Computed values

hybrid DFT (HSE06) gives monoclinic CsAlSe3 [Cc, monoclinic] (+0.8% biaxial strain in the (001) plane) a lowest zone-center optical phonon frequency (negative if imaginary) of 20.54 1/cm.

hybrid DFT (HSE06) predicts that orthorhombic LaSc4P4As [Imm2, orthorhombic] has an electronic density of states near the Fermi level (within about 0.4 eV) of 0.082 states/eV per atom and a mixing energy relative to La5P4As and Sc5P4As in the Immm structure of 81.89 meV atom⁻¹.

DFT-LDA predicts that monoclinic CsK3RbF5 [Cm, monoclinic] (remark: doubtful: it includes the strain energy of another functional's geometry) has a mixing energy relative to CsRb4F5 and CsK4F5 in the C2/m structure of 2.095 meV atom⁻¹.

hybrid DFT (HSE06) predicts that cubic Cs2NaIrF6 [Fm-3m, cubic] has an E_form of -2.4 eV/atom.

DFT (PBEsol) gives tetragonal Al2CO [I-42d, tetragonal] a harmonic mean of the directional hole effective masses of 1.280 m_e, a Voigt–Reuss–Hill shear modulus of 78.23 GPa, an E_VRH of 201.7 GPa, a ΔE (vs. P-4m2 phase) of -0.05 meV atom⁻¹ and a νH of 0.289.

mBEEF predicts that tetragonal LaRuIrB2 [I-4m2, tetragonal] has an average volume per atom of 15 Å^3/atom.

MACE-MPA-0 (machine-learned potential) predicts that rhombohedral Sn4MgS5 [R-3m, rhombohedral] (remark: without LO-TO splitting) has a top zone-centre optical mode of 264 1/cm.

DFT (r2SCAN) gives trigonal Sn4Si3C [P3m1, trigonal] (+1.5% biaxial strain in the (0001) plane) a calculated band gap Eg of 0.0 eV.

DFT (r2SCAN) predicts that tetragonal PbGeO4 [I-4m2, tetragonal] has a ρ of 7.269 g/cm3, a mean nearest-neighbor separation of 1.933 Å, a lattice parameter along the a axis of 3.949 Å, a c lattice constant of 10.07 Å and a ⟨dNN⟩ (Pb site, 6-fold coordination) of 2.130 Å.

mBEEF predicts that cubic TiFeNiAl [F-43m, cubic] (+4.5% biaxial strain in the (001) plane, other dimensions held) has a magnetic moment of 0.2 Bohr magnetons per atom.

hybrid DFT (HSE06) gives rhombohedral ZrCdNAs [R-3m, rhombohedral] a calculated band gap Eg of 0.0 eV.

HSEsol predicts that tetragonal PdCo8 [I4/mmm, tetragonal] (remark: doubtful: the cells may be in different spin or electronic states, so their differences needn't come from the stated change) has an average volume per atom of 11 Å^3/atom.

DFT (PBEsol) gives α-BiFeO3 (-2% biaxial strain in the (10-10) plane) a largest local magnetic moment (spin contribution) of 3.478 μ_B, an energy difference ΔE with respect to the unstrained lattice of 4.080 meV atom⁻¹ and an avg. in-plane stress (+ = tension) of -2.768 GPa. As measured, unstrained BiFeO3 (perovskite, R3c) has an ordered moment of 3.7 μB (for Fe, neutron diffraction).

MEAM (force field) gives rock-salt TiN [Fm-3m] (-1% biaxial strain in the (111) plane) (remark: without LO-TO splitting) a top zone-centre optical mode of 557 1/cm.

DFT-LDA predicts that BaPdHgIn [R3m] (remark: without LO-TO splitting) has a top zone-centre optical mode of 150 1/cm.

DFT (r2SCAN) gives rhombohedral In4GaAs2Bi3 [R3m, rhombohedral] an average volume per atom of 33 Å^3/atom.